Crystal & Symmetry & System & Functional & Remark & Result & expt. \\
\hline
Sr3CrN3 & P63/m & - & DFT (PBE) & - & volume 19.9 Å³/atom & - \\
SnPtS2Se2 & Pm & two-dimensional (2D) nanosheet, 2 layers & DFT (PBEsol) & doubtful & electron affinity 5.06 eV & - \\
GeSSe & P2/m & two-dimensional (2D) nanosheet, 2 layers & PBE+D3 & - & work function 5.52 eV & - \\
Ti3Nb3Al2C4 & P-3m1 & Hf at the Ti position (6-fold site), 11.1% Hf & DFT (PBEsol) & - & density of states within about 0.4 eV of the Fermi level 0.321 states/eV per atom & - \\
LiNbO3-type LiTaO3 & - & - & DFT (PBE) & - & energy of formation -2.71 eV/atom & formation enthalpy -1419.2 kJ/mol (hexagonal, 298 K) \\
Li2TiO3 & Immm & (010) surface, 7.9 Å film & DFT (PBEsol) & - & surface energy 0.59 J/m2 & - \\
β-KBiS2(11-20) & - & 8.3 Å film & PBEsol+D3(BJ) & - & surface energy 0.71 J/m2 & - \\
CrNbO4 & I-4m2 & - & DFT-LDA & - & net moment 0.49 μB/atom & - \\
InGaN2 & - & slab cut parallel to the (11-20) plane, about 8 Å thick (on the ordered crystal's own axes), with Y for the outermost In & DFT-LDA & - & electron affinity 2.73 eV & - \\
NaLiNb2O6 & R3 & - & DFT (PBE) & - & calculated widest gap near the Fermi level 3.150 eV; calculated gap between filled and empty levels 3.150 eV & - \\
In2GaPAs2 & P3m1 & - & HSE06 hybrid DFT & - & calculated smallest direct gap 0.522 eV & - \\
Al2SSe & P-6m2 & - & LDA+SOC & - & hole mass (harmonic mean over directions) 0.462 m_e; highest zone-centre vibration of the computed cell 481.3 cm⁻¹ & - \\